a Si dangling bond (backed by three C) near the interface of nitrided SiO2 on the polar faces of 4H-SiC, 0.7 Å into the 4H-SiC from interface 1, the Si face, (0001), of 4H-SiC against nitrided SiO2, total charge 0, reaction: Si-H + NH3 → Si-NH2 + H2 by r²SCAN (remark: one path at one site in one model; an end point may not be fully relaxed; not checked against measurements) → forward barrier height 0.55 eV, activation energy of the reverse reaction 0.20 eV, ΔE = E$_{final}$ − E$_{initial}$ 0.35 eV
a Ge dangling bond (backed by two Si and one Ge) near the interface of SiO2 on relaxed Si0.5Ge0.5(001), 0.9 Å into the Si0.5Ge0.5 from interface 1, total charge 0, reaction: Ge-H + H′2 → Ge-H′ + HH′ by HSE (remark: one path at one site in one model; HSE06 and r2SCAN have different tops; this method missed its lab check) → forward barrier height 2.80 eV, activation energy of the reverse reaction 2.80 eV
Ge dangling bond with mixed back-bonding (two Si, one Ge) near SiO$_2$-covered relaxed Si$_{0.75}$Ge$_{0.25}$(001), 0.9 Å into the Si0.75Ge0.25 from interface 1, total charge 0, reaction: Ge• + HF → Ge-F + H by r²SCAN (remark: one path at one site in one model; the released atom ends up bonded, not free; not checked against measurements) → forward barrier height 1.26 eV
O vacancy close to the o-HfO$_2$(100)/a-SiO$_2$ heterointerface, 5.8 Å into the orthorhombic HfO2 from interface 1, total charge 0, reaction: among the atoms of the O vacancy + H2, a step that breaks Hf-H and forms Hf-H and Hf-H by HISS (remark: one path at one site in one model; a more direct path may be much lower; the start was held apart, and is no minimum; a doubtful saddle; no saddle lies above both ends; not checked against measurements) → forward barrier height 0.00 eV
regular Si-O bond near the interface of HfSiO$_4$ on Si(001), 0.1 Å into the Si from interface 1, the upper (001) face of Si against HfSiO4, total charge 0, reaction: Si-O + H2 → Si-H + H-O by HSE (remark: one path at one site in one model; not checked against measurements) → forward barrier height 2.07 eV, activation energy of the reverse reaction 1.09 eV, ΔE = E$_{final}$ − E$_{initial}$ 0.98 eV
trivalent silicon defect bonded to three oxygen atoms near the SiO$_2$/Si(001) interface in model 2, 2.6 Å into the amorphous SiO2 from interface 1, total charge 0, reaction: Si-H + H2S → Si-SH + H2 by HSE (remark: one path at one site in one model; more than one step, with one saddle converged; not checked against measurements) → forward barrier height 2.51 eV, activation energy of the reverse reaction 2.27 eV